Computed values

At the r2SCAN level, a normal As-As bond close to the interface between Al2O3 and the As-terminated In0.5Ga0.5As(001) surface (1.2 Å into the In0.5Ga0.5As from interface 2, the lower As-terminated (001) face of In0.5Ga0.5As against Al2O3, total charge 0, reaction: As-As + H2 → As-H + H-As) (remark: one path at one site in one model; a higher saddle may be missing; more than one step, with one saddle converged; not checked against measurements) shows a forward barrier of 0.87 eV and a reverse barrier of 0.95 eV. According to ωB97M-V/SMD//B3LYP-D4 with no outer waters and a literature proton hydration energy, the aqueous half-reaction [Cu(C2H3N3)(H2O)5]²⁺ + e⁻ ⇌ [Cu(C2H3N3)(H2O)2]⁺ + 3 H2O (ligand, in any protonation state: 1,2,3-triazole) (remark: this method missed its lab check; the method's mean absolute error on like measurements is 0.49 V) has a standard reduction potential vs SHE of 0.82 V.